DFT results

When Mo(NH2)(HF)* dissociation to Mo(NH2)* + HF* on β-Mo2N(001) (Mo/N termination) is calculated with RPBE//rev-vdW-DF2 (remark: this method puts whole depositions too far uphill), the reaction energy (each species adsorbed separately) is 0.27 eV.